DFT results

[rev-vdW-DF2] 2H-molybdenum(IV) telluride, nanosheet, N = 2 layers (remark: doubtful): directionally averaged hole effective mass (harmonic mean) = 7.077 m₀
[RPBE] Ga3Al2BAsSb5 (space group Cm, monoclinic) (remark: doubtful: the gap is so narrow that the bands may be inverted): directionally averaged hole effective mass (harmonic mean) = 0.094 m₀
[DFT-PBE] zinc silicon nitride (space group P3m1, trigonal): directionally averaged hole effective mass (harmonic mean) = 0.589 m₀, isotropic shear modulus μ (Hill approximation) = 91.50 GPa, polycrystalline Young's modulus (Hill) = 232.4 GPa, elastic stiffness constant C11 = 300.9 GPa, elastic stiffness constant C12 = 114.5 GPa
[rev-vdW-DF2] WSSe (space group Cm, monoclinic): directionally averaged hole effective mass (harmonic mean) = 0.806 m₀
[vdW-DF] LaLuY2O6 (space group Pm, monoclinic): directionally averaged hole effective mass (harmonic mean) = 1.108 m₀
[PW91] Zn2Cd2S3Se (space group Cm, monoclinic): directionally averaged hole effective mass (harmonic mean) = 0.357 m₀
[PBE+D3(BJ)] BiSbI6 (space group R3, rhombohedral): directionally averaged hole effective mass (harmonic mean) = 1.352 m₀, isotropic shear modulus μ (Hill approximation) = 6.98 GPa, polycrystalline Young's modulus (Hill) = 17.50 GPa, max. Γ phonon freq. (computed cell) = 151.3 cm-1, E_mix (ref. BiI3 and SbI3, both R-3) = 0.328 meV per atom, Poisson's ratio (Voigt–Reuss–Hill average) = 0.254
[r2SCAN+D3(BJ)] Zn2ScGa3O8 (space group R-3m, rhombohedral): directionally averaged hole effective mass (harmonic mean) = 1.484 m₀, isotropic shear modulus μ (Hill approximation) = 81.42 GPa, polycrystalline Young's modulus (Hill) = 213.7 GPa, max. Γ phonon freq. (computed cell) = 695.1 cm-1, E_mix (ref. ZnGa2O4 and ZnSc2O4, both Fd-3m) = 25.72 meV per atom, Poisson's ratio (Voigt–Reuss–Hill average) = 0.312
[DFT (r2SCAN)] Ga3BP4 (space group P-43m, cubic): directionally averaged hole effective mass (harmonic mean) = 0.300 m₀, E_mix (ref. GaP and BP, both F-43m) = 145.8 meV per atom
[PBE+D3(BJ)] CdHg3I8 (space group Pmm2, orthorhombic): directionally averaged hole effective mass (harmonic mean) = 0.467 m₀
[LAK] BaSrPb2O6 (space group Imm2, orthorhombic) (remark: doubtful): directionally averaged hole effective mass (harmonic mean) = 1.021 m₀
[revPBE+D3(BJ)] Tl3AlGa2Se5Te (space group Cm): directionally averaged hole effective mass (harmonic mean) = 0.140 m₀
[rSCAN] Pb3ZrHfTiO9 (space group Pm, monoclinic): directionally averaged hole effective mass (harmonic mean) = 0.565 m₀
[DFT (LDA)] Cu3AgO2 (space group R-3m, rhombohedral): directionally averaged hole effective mass (harmonic mean) = 0.419 m₀, isotropic shear modulus μ (Hill approximation) = 12.78 GPa, polycrystalline Young's modulus (Hill) = 36.84 GPa, max. Γ phonon freq. (computed cell) = 648.9 cm-1, Poisson's ratio (Voigt–Reuss–Hill average) = 0.441, speed of sound (longitudinal, polycrystalline) = 4.160 km s⁻¹
[DFT (r2SCAN)] Al2In3P3Sb2 (space group Cm, monoclinic) (remark: doubtful): directionally averaged hole effective mass (harmonic mean) = 0.307 m₀
[rev-vdW-DF2] Hf3SeS5 (space group P31m): directionally averaged hole effective mass (harmonic mean) = 0.604 m₀, isotropic shear modulus μ (Hill approximation) = 29.30 GPa, polycrystalline Young's modulus (Hill) = 71.42 GPa, max. Γ phonon freq. (computed cell) = 323.8 cm-1, E_mix (ref. HfSe2 and HfS2, both P-3m1) = 2.256 meV per atom, Poisson's ratio (Voigt–Reuss–Hill average) = 0.218
[DFT (r2SCAN)] K3NaTe2O6 (space group P-3, trigonal): directionally averaged hole effective mass (harmonic mean) = 2.098 m₀, E_mix (ref. K2TeO3 and Na2TeO3, both P-3) = 10.57 meV per atom
[RPBE] SnSiC2 (space group P6_3mc, hexagonal): directionally averaged hole effective mass (harmonic mean) = 0.477 m₀
[DFT-PBE] Cd8Se4Te3S (space group R3m, rhombohedral) (remark: doubtful: the gap is so narrow that the bands may be inverted): directionally averaged hole effective mass (harmonic mean) = 0.120 m₀
[r2SCAN+rVV10] Cu4OSe (space group P-43m, cubic): directionally averaged hole effective mass (harmonic mean) = 0.487 m₀
[DFT (LDA)] Ga2AlPAs2 (space group Imm2, orthorhombic): directionally averaged hole effective mass (harmonic mean) = 0.162 m₀
[PBE+D3(BJ)] 3R-MoS2 (space group R3m), sheet, 4 layers: directionally averaged hole effective mass (harmonic mean) = 0.702 m₀
[PBE+D3(BJ)] InGaSe2 (space group P-3m1, trigonal): directionally averaged hole effective mass (harmonic mean) = 0.135 m₀
[PBE+D3(BJ)] AlB2P2As (space group P3m1): directionally averaged hole effective mass (harmonic mean) = 0.333 m₀